First-principles data

bare TiN(100) substrate compared with an amorphous Si3N4 substrate exposing 4.3 NH2 and 4.3 NH sites per nm², initial uptake of bis(ethylcyclopentadienyl)ruthenium after the inhibitor trimethoxy(phenyl)silane (100 Pa; a layer with a one-molecule gap in each cell wherever it stays), precursor partial pressure 10 Pa | transition-state theory on r²SCAN+rVV10 (no better than guessing on published processes) (remark: this method missed its lab check on sticking probabilities; first steps on ideal surfaces, not a film's selectivity; one patch of a glass that a learned potential made; the limits are for a further step that takes 1 s or no time; the slab has a lower form; this approach missed its lab check on selectivity; uptake on Si3N4 is rough; uptake on TiN(100) is rough) | lower bound on log10 of the TiN(100):Si3N4 uptake-rate ratio at 350 °C 11.4 | upper limit of the base-10 logarithm of the uptake rate on TiN(100) relative to Si3N4 at 350 °C 15.0